Calculated properties

Formula & Symmetry & Case & Method & Calculated E_g [eV] \\
\hline
Sn₂PtPdS₈ & P1̄, No. 2 & +3.6% biaxial strain in the (100) plane & r²SCAN+D3(BJ) & 0.5 \\